DFT results

compound	space group	functional	result
Na3CrO4	P21, No. 4	r²SCAN+U	local magnetic moment on Cr 0.78 μ_B
K2SrCdP2	Pmc21	r²SCAN+rVV10 shifted to the HSE06 gap	long-wavelength index of refraction 2.73; electronic part of the relative permittivity (εel) 7.45; refractive index n (λ = 589 nm) 3.14; static electronic birefringence 0.072; optical birefringence at 589 nm 0.078; direct absorption onset at α = 1 μm⁻¹ 1.37 eV